Computed values

Formula	Space group	System	Theory	Remark	Result
wurtzite aluminium nitride	-	carbon substitutional on aluminum (CAl), q = 0, S = 1/2, approximate Cs symmetry	HSE06	-	total spin population on the Al atoms 0.17 electrons; total spin population on the C atoms 0.64 electrons; total spin population on the N atoms 0.19 electrons
α-Al2O3	R-3c	interstitial O, charge +1, spin 1/2, about C1 symmetry	PBEsol on HSE06 geometries	-	total spin population on the Al atoms 0.01 electrons; total spin population on the O atoms 0.99 electrons
diamond cubic elemental silicon	Fd-3m	aluminum–sulfur complex (AlSi–SSi), q = 0, S = 1/2, approximate Cs symmetry	PBEsol on HSE06 geometries	-	total spin population on the Al atoms 0.02 electrons; total spin population on the S atoms 0.05 electrons; total spin population on the Si atoms 0.93 electrons
ordered Hf0.5Zr0.5O2	Pc	aluminum substitutional on hafnium (AlHf), polar orthorhombic phase, Hf and Zr in alternate (001) planes, charge +1, spin 1, about C1 symmetry	r2SCAN on HSE06 geometries	a lower, rearranged state exists	total spin population on the Al atoms -0.01 electrons; total spin population on the Hf atoms -0.03 electrons; total spin population on the O atoms 2.06 electrons; total spin population on the Zr atoms -0.03 electrons
4H-carborundum	-	aluminum–hydrogen complex (Al_{Si}–H_{i}), 4H, Si(k) site, q = -1, S = 1/2, approx. Cs symmetry	PBEsol on HSE06 geometries	this charge is never the stable one	total spin population on the Al atoms 0.01 electrons; total spin population on the C atoms 0.37 electrons; total spin population on the H atoms 0.42 electrons; total spin population on the Si atoms 0.21 electrons
wurtzite gallium mononitride	-	aluminum–vacancy complex (AlGa–VGa), q = 0, S = 3/2, approximate Cs symmetry	PBEsol on HSE06 geometries	-	total spin population on the Al atoms 0.00 electrons; total spin population on the Ga atoms 0.01 electrons; total spin population on the N atoms 2.98 electrons
monoclinic HfO2	P21/c	Al on Hf's site next to F on O's site, charge +1, spin 1/2, on the O site with 3 Hf at a mean 2.08 Å, about C1 symmetry	PBEsol on HSE06 geometries	a lower, rearranged state exists	total spin population on the Al atoms 0.00 electrons; total spin population on the F atoms 0.00 electrons; total spin population on the Hf atoms -0.02 electrons; total spin population on the O atoms 1.02 electrons
β-trisilicon tetranitride	-	aluminum–oxygen complex (Al_{Si}–O_{i}), charge state +1, total spin 1, approximate point group C1	HSE06	-	total spin population on the Al atoms -0.01 electrons; total spin population on the N atoms 1.59 electrons; total spin population on the O atoms 0.41 electrons; total spin population on the Si atoms 0.01 electrons
alpha-quartz silicon(IV) oxide	P3221	aluminum–copper complex (Al_{Si}–Cu_{i}), -1 charge state, S = 1/2, symmetry close to C2	DD-PBE0 on HSE06 geometries	this charge is never the stable one	total spin population on the Al atoms 0.00 electrons; total spin population on the Cu atoms 0.32 electrons; total spin population on the O atoms 0.42 electrons; total spin population on the Si atoms 0.25 electrons